Calculated properties

Within r²SCAN, a Zn atom (bonded to 4 O; 3.18 Å from the defect) at an O vacancy holding one H (charge -1; as H on metal; the missing O was bonded to 1 Ga and 2 Zn; nearest metals Ga at 1.6 Å, Zn at 2.4 Å, Zn at 2.8 Å, Zn at 3.3 Å and Ga at 3.3 Å) in amorphous InGaZnO4 of low density (5.53 g/cm³) (remark: not checked against measurements; a learned potential made the glass; metals trap two of the electrons, and in HSE06 such forms are almost never as stable as charge +1; without the cell's charged background, about 0.2 eV higher per unit of positive charge; with the core hole its sign may differ) is found to have a Zn 1s binding energy shift in the initial-state approximation, relative to the Zn mean in the pristine film of 0.37 eV and a change in the atom's initial-state Zn 1s binding energy on introducing the defect of -0.03 eV.